DFT results

Formula	Space group	System	Functional	Density of states N(E) averaged over approximately E_F ± 0.4 eV [states/eV per atom]
ordered Sn0.6Ge0.4	C2	tin-site arsenic (site 1 of 6), 1 in every 18 substituted	HSE06	0.134